Simulation summary

## rhombohedral Li4Ag2InBi (space group R3m)
PW91 results
density of electronic states g(E) within roughly 0.2 eV on either side of the Fermi level: 0.253 states/eV per atom

## tetragonal LiZrSiP(100) surface (space group P4/nmm), 5.3-Å-thick slab
LDA results
density of electronic states g(E) within roughly 0.2 eV on either side of the Fermi level: 0.716 states/eV per atom